Simulation summary

Task: estimate the r2SCAN result for Li2CrMn3As3 in C2/m.
Answer: magnetic moment 0.00 μ_B/atom

Task: estimate the PBE result for Pb3O2Te in P21/m.
Answer: crystal density 8.07 g/cm³, formation energy with respect to competing phases 14 meV/atom and atomization energy per atom 3.77 eV per atom

Q: What does r²SCAN+rVV10 give for rutile tin dioxide?
A: The theoretical band gap E_g is 1.81 eV.
In the lab, it shows a band gap of 3.6 eV (tetragonal).

Q: What does r2SCAN give for Sr2MgMn2Sb2O2 in I4/mmm?
A: The ΔE_f is -1.68 eV per atom.